crystal & space group & system & method & γ$_{surf}$ [J/m²] \\
\hline
Al1 Ge1 Hf2 & Amm2 & (100) face & DFT-PBEsol & 2.0 \\
AlB2-type magnesium diboride & - & (10$\bar{1}$2) face & DFT-r2SCAN & 2.1 \\
BaPbAlTaO6 & F-43m & (110) surface & DFT-r2SCAN & 1.1 \\
Li1 Sc1 Te2 & P3m1 & (11$\bar{2}$0) face & DFT-r2SCAN & 0.5 \\